[r2SCAN ΔSCF on r2SCAN+rVV10 geometries] α-cristobalite SiO2(101) with 2.4 OSiMe3 and 2.4 OH per nm², surface C atom (bonded to 3 H, and to C of the adsorbate; 1.2 Å below the adsorbate-free surface's top heavy atom) beside reacted butanal (turned into C5H11O (with CH3 from the slab, on Si)), coverage 0.61 per nm² (remark: its lab check passed, but had no case like this; one of several forms of this termination; other products may be lower): core-level C 1s binding energy (from the vacuum level of the adsorbate-free surface, calibrated to one measured line) = 289.23 eV